First-principles data

r2SCAN run on TaNb2MoCo8 (Cm, monoclinic), neutral vacancy on the Co sublattice (VCo) (site 3 of 4), 36-atom supercell finished: average outward displacement of the defect's nearest neighbors = -0.037 Å, largest displacement magnitude among host-lattice atoms = 0.085 Å
r2SCAN run on ordered Ta0.5Nb0.5C (R3m, rhombohedral), neutral vacancy on the C sublattice (VC) (site 1 of 2), 28-atom supercell finished: average outward displacement of the defect's nearest neighbors = 0.070 Å, largest displacement magnitude among host-lattice atoms = 0.093 Å
HSE06 run on Cs2CaCd2O4 (C2/m, monoclinic), neutral Ca-on-Cd antisite defect (CaCd), 27-atom supercell finished: average outward displacement of the defect's nearest neighbors = 0.025 Å, largest displacement magnitude among host-lattice atoms = 0.090 Å
r2SCAN run on In2Ga3Al2Sb7 (Imm2, orthorhombic), neutral Al-on-Sb antisite defect (AlSb) (site 5 of 7), 28-atom supercell finished: average outward displacement of the defect's nearest neighbors = -0.106 Å, largest displacement magnitude among host-lattice atoms = 0.113 Å
r²SCAN+rVV10 run on SnGeTe3 (P-31m, trigonal), neutral vacancy on the Sn sublattice (VSn), 30-atom supercell finished: average outward displacement of the defect's nearest neighbors = -0.107 Å, largest displacement magnitude among host-lattice atoms = 0.302 Å
r2SCAN run on LiSr4B3N6 (Im-3m), neutral B vacancy, 28-atom cell finished: average outward displacement of the defect's nearest neighbors = -0.820 Å, largest displacement magnitude among host-lattice atoms = 0.938 Å
r2SCAN run on Pd5S2 (P-1, triclinic), neutral vacancy on the S sublattice (VS), 28-atom supercell finished: average outward displacement of the defect's nearest neighbors = -0.068 Å, largest displacement magnitude among host-lattice atoms = 0.315 Å
HSE06 run on CsKPdH2 (I4mm, tetragonal), neutral vacancy on the H sublattice (VH) (5-fold site), 25-atom supercell finished: average outward displacement of the defect's nearest neighbors = 0.074 Å, largest displacement magnitude among host-lattice atoms = 0.074 Å
r2SCAN run on AuCuInSn3 (P3m1), neutral Au vacancy (next to 1 Au, 1 Cu and 6 Sn), 36-atom cell finished: average outward displacement of the defect's nearest neighbors = -0.056 Å, largest displacement magnitude among host-lattice atoms = 0.424 Å
r2SCAN run on Mg7Sc (I4/mmm, tetragonal), neutral Sc-on-Mg antisite defect (ScMg) (next to 10 Mg and 2 Sc), 72-atom supercell finished: average outward displacement of the defect's nearest neighbors = 0.009 Å, largest displacement magnitude among host-lattice atoms = 0.037 Å
r2SCAN run on Cu3GeTe4 (I-42m, tetragonal), neutral vacancy on the Cu sublattice (VCu) (site 1 of 2), 32-atom supercell finished: average outward displacement of the defect's nearest neighbors = -0.096 Å, largest displacement magnitude among host-lattice atoms = 0.100 Å
r2SCAN run on Ba7Al10 (R-3m, rhombohedral), neutral vacancy on the Al sublattice (VAl) (site 2 of 3), 34-atom supercell finished: average outward displacement of the defect's nearest neighbors = -0.096 Å, largest displacement magnitude among host-lattice atoms = 0.191 Å
r2SCAN run on TaW2Mo3 (P4/mmm, tetragonal), neutral W-on-Ta antisite defect (WTa), 24-atom supercell finished: average outward displacement of the defect's nearest neighbors = -0.017 Å, largest displacement magnitude among host-lattice atoms = 0.018 Å
r2SCAN run on CuAlSnSe4 (Imma, orthorhombic), neutral Sn-on-Cu antisite defect (SnCu), 28-atom supercell finished: average outward displacement of the defect's nearest neighbors = 0.162 Å, largest displacement magnitude among host-lattice atoms = 0.230 Å
r2SCAN run on Y3RhGa3Si2 (P31m), neutral Ga-on-Y antisite, 27-atom cell finished: average outward displacement of the defect's nearest neighbors = -0.034 Å, largest displacement magnitude among host-lattice atoms = 0.197 Å
r2SCAN run on WCo2Ga (P4/mmm, tetragonal), neutral Co-on-W antisite defect (CoW), 32-atom supercell finished: average outward displacement of the defect's nearest neighbors = -0.048 Å, largest displacement magnitude among host-lattice atoms = 0.062 Å
r2SCAN run on NbTi3O8 (Cm, monoclinic), neutral vacancy on the O sublattice (VO) (site 3 of 8), 36-atom supercell finished: average outward displacement of the defect's nearest neighbors = -0.003 Å, largest displacement magnitude among host-lattice atoms = 0.167 Å
r2SCAN run on V4W3Mn (P4/mmm, tetragonal), neutral vanadium-on-Mn antisite defect, 32-atom supercell finished: average outward displacement of the defect's nearest neighbors = 0.024 Å, largest displacement magnitude among host-lattice atoms = 0.024 Å
r2SCAN run on CsCo3O6 (C2/m, monoclinic), neutral vacancy on the Co sublattice (VCo) (site 2 of 2), 30-atom supercell finished: average outward displacement of the defect's nearest neighbors = 0.176 Å, largest displacement magnitude among host-lattice atoms = 0.251 Å
PBEsol run on UOTe (P4/nmm, tetragonal), neutral vacancy on the Te sublattice (VTe), 24-atom supercell finished: average outward displacement of the defect's nearest neighbors = -0.041 Å, largest displacement magnitude among host-lattice atoms = 0.101 Å
r2SCAN run on Ti7CN6 (C2/m), neutral Ti vacancy (site 1 of 4), 42-atom cell finished: average outward displacement of the defect's nearest neighbors = 0.077 Å, largest displacement magnitude among host-lattice atoms = 0.112 Å
r2SCAN run on Be2Ru (P63/mmc, hexagonal), neutral vacancy on the Be sublattice (VBe) (site 1 of 2), 36-atom supercell finished: average outward displacement of the defect's nearest neighbors = -0.044 Å, largest displacement magnitude among host-lattice atoms = 0.048 Å
r2SCAN run on Ga6P3As2Sb (Cm), neutral As vacancy (site 1 of 2), 36-atom cell finished: average outward displacement of the defect's nearest neighbors = -0.240 Å, largest displacement magnitude among host-lattice atoms = 0.955 Å
r2SCAN run on HfZr3Ti4N4 (Pm, monoclinic), neutral vacancy on the N sublattice (VN) (next to 5 Ti and 1 Zr), 24-atom supercell finished: average outward displacement of the defect's nearest neighbors = 0.072 Å, largest displacement magnitude among host-lattice atoms = 0.133 Å
r2SCAN run on HfZr4TiN6 (P3m1, trigonal), neutral vacancy on the N sublattice (VN) (site 6 of 6), 36-atom supercell finished: average outward displacement of the defect's nearest neighbors = 0.047 Å, largest displacement magnitude among host-lattice atoms = 0.060 Å
r2SCAN run on ordered Sc0.125In0.875N (C2/m, monoclinic), neutral Sc-on-In antisite defect (ScIn) (site 3 of 4), 32-atom supercell finished: average outward displacement of the defect's nearest neighbors = -0.031 Å, largest displacement magnitude among host-lattice atoms = 0.047 Å
r2SCAN run on WPtNi2 (I-4m2, tetragonal), neutral W-on-Ni antisite defect (WNi) (site 2 of 2), 36-atom supercell finished: average outward displacement of the defect's nearest neighbors = 0.030 Å, largest displacement magnitude among host-lattice atoms = 0.088 Å
r2SCAN run on Nb4InTe4Se4 (F-43m, cubic), neutral Nb-on-Se antisite defect (NbSe), 52-atom supercell finished: average outward displacement of the defect's nearest neighbors = -0.174 Å, largest displacement magnitude among host-lattice atoms = 0.190 Å
r2SCAN run on Sc5Se4S (Immm), neutral Sc vacancy (site 3 of 3), 30-atom cell finished: average outward displacement of the defect's nearest neighbors = 0.006 Å, largest displacement magnitude among host-lattice atoms = 0.096 Å
r2SCAN run on CuIn (I4/m, tetragonal), neutral vacancy on the In sublattice (VIn), 24-atom supercell finished: average outward displacement of the defect's nearest neighbors = -0.049 Å, largest displacement magnitude among host-lattice atoms = 0.228 Å
r2SCAN run on Fe3PtNi4 (Pmmm, orthorhombic), neutral vacancy on the Pt sublattice (VPt), 32-atom supercell finished: average outward displacement of the defect's nearest neighbors = -0.053 Å, largest displacement magnitude among host-lattice atoms = 0.123 Å
r2SCAN run on Hf2TiCN2 (P-3m1), neutral Hf vacancy, 24-atom cell finished: average outward displacement of the defect's nearest neighbors = 0.098 Å, largest displacement magnitude among host-lattice atoms = 0.124 Å